Computed values

Q: What does r2SCAN, from the elastic constants give for Ca2ScSbO6 in P21/c?
A: The longitudinal sound velocity vl (polycrystalline average) is 7.87 km/s, the transverse elastic wave velocity vt of the polycrystalline material is 4.50 km/s and the Debye temperature (TD) derived from the elastic tensor is 647 K.

Q: What does r2SCAN meta-GGA give for orthorhombic SrSnO3 in Pnma (temperature: 300, carriers: electrons, doping: 19)?
A: The effective polar phonon frequency in energy units is 55 meV and the longitudinal modulus M passed to AMSET is 276 GPa.

Task: estimate the DD-r2SCANH with spin-orbit coupling result for Ba3Mo2O9 in R-3c.
Answer: calculated band-gap energy 5.13 eV

Q: What does a photodiode's simulation (drift-diffusion, with HSE06's gap and carriers and r2SCAN's spectrum) give for AgCuCdSiS4 in I-4, tetragonal?
A: The product of 3 dB bandwidth and QE is 0.00 GHz.

Q: What does Boltzmann equation in r2SCAN give for BaZn2Si2O7 in Cmcm, orthorhombic?
A: The ratio of coherence conductivity κc to total lattice thermal conductivity κL at 300 K (BTE with the r2SCAN functional) is 11.47 %, the lattice thermal conductivity anisotropy ratio κ_max/κ_min at 300 K (BTE, r2SCAN) is 1.70, the κ_lat along the lowest-conductivity axis (T = 300 K, r²SCAN) is 1.98 W m⁻¹ K⁻¹, the mean phonon Γ/ω at 300 K (r2SCAN BTE) is 2.34 % and the r2SCAN BTE lattice thermal conductivity at 300 K, averaged over x, y and z is 2.76 W m⁻¹ K⁻¹.

Q: What does r2SCAN meta-GGA give for Cu2ZnIn2S5 in Cm, monoclinic?
A: The mean atomic volume is 20.9 A^3/atom.

Q: What does r2SCAN meta-GGA give for InO in Pm-3m?
A: The magnetization M is 0.00 μB per atom.

Q: What does r2SCAN meta-GGA give for Rh2MnPb in Fm-3m?
A: The width of the spectral range with hyperbolic behavior is 0.00 eV, the CIELAB chroma C*ab is 4, the L* colour parameter is 74, the colour coordinate a* is 2, the CIE 1976 colour parameter b* is 4 and the minimum plasma frequency over polarization directions is 4.68 eV.

Task: estimate the r2SCAN meta-GGA result for monoclinic perovskite bismuth scandium oxide.
Answer: shear elastic modulus 62 GPa and modulus of elasticity in tension 153 GPa

Task: estimate the r2SCAN meta-GGA result for RbLiCdTe2 in I-4m2, tetragonal.
Answer: electronic contribution to the dielectric constant from r2SCAN 5.36

Task: estimate the r2SCAN+U result for LiNbO3-type ZnTiO3 in R3c.
Answer: lattice thermal conductivity along the a axis at 300 K from the Boltzmann transport equation with r2SCAN+U 5.25 W m⁻¹ K⁻¹, κ_lat,b (300 K, BTE, r²SCAN+U) 5.25 W m⁻¹ K⁻¹, c-axis lattice thermal conductivity at 300 K from the Boltzmann transport equation with r2SCAN+U 5.91 W m⁻¹ K⁻¹, largest principal value of the r2SCAN+U BTE lattice thermal conductivity tensor at 300 K 5.91 W m⁻¹ K⁻¹, thermal-conductivity-weighted median phonon mean free path Λ50 at 300 K (Boltzmann transport, r2SCAN with Hubbard U) 34.1 nm and orientation-averaged κph at 300 K with all elements monoisotopic (Boltzmann transport, r2SCAN with a Hubbard U correction) 5.51 W m⁻¹ K⁻¹

Q: What does HSE06 hybrid DFT give for AgCuInGaTe4 in I-4?
A: The calculated smallest valence-to-conduction band separation at the same k-point is 1.09 eV, the crystal density is 5.86 g cm⁻³ and the decomposition energy (negative if stable) is 6 meV atom⁻¹.

Q: What does HSE06 hybrid DFT give for Ba3ThSe7 in Imm2?
A: The calculated band-gap energy is 1.76 eV.

Q: What does r2SCAN meta-GGA give for the CaNiZn(10-10) surface in P-62m, hexagonal (no spin)?
A: The surface energy γ is 0.99 J/m2.

Q: What does r2SCAN+rVV10 give for SnGeSe2 in Pmc2_1, orthorhombic?
A: The κph,a (300 K, r2SCAN BTE) is 3.40 W m⁻¹ K⁻¹, the κL along b at 300 K (r2SCAN, phonon BTE) is 1.48 W m⁻¹ K⁻¹, the κph ∥ c (300 K, BTE, r2SCAN) is 1.04 W m⁻¹ K⁻¹, the Λ50 at 300 K (phonon BTE, r2SCAN) is 14.3 nm, the lattice contribution to the thermal conductivity at 300 K (directional average, single isotope per element, r2SCAN + BTE) is 2.02 W m⁻¹ K⁻¹ and the τ_4ph⁻¹/τ_tot⁻¹ for heat-carrying modes (r2SCAN-BTE, T = 300 K) is 12.7 %.

Q: What does r2SCAN+rVV10 give for Sr2SnBi2 in Immm, orthorhombic?
A: The B0 is 40 GPa.